First-principles data

We ran MACE-MPA-0 (machine-learned potential) on Sr2LaFeRu2O9 (P-3m1, #164) (remark: doubtful: the cell and its end members may not have kept one structure) and found that its energy of mixing from Sr2LaFe3O9 and Sr2LaRu3O9 in the P-3m1 structure is -58.47 meV/atom.